Computed values

Task: estimate the HISS result for a (100)-oriented Hf2Ni2Sn surface in P4_2/mnm (3.5 Å film) (remark: doubtful: it includes the strain energy of another functional's geometry).
Answer: surface formation energy 2.17 J m⁻²

Q: What does HSE03 give for a (100)-oriented CaAl2Te4 surface in P4/nbm (8.0 Å film) (remark: doubtful: it includes the strain energy of another functional's geometry)?
A: The surface formation energy is 0.12 J m⁻².